revTPSS predicts that GaKSe2 in No. 15 has a ρ_calc of 3.82 g/cm^3.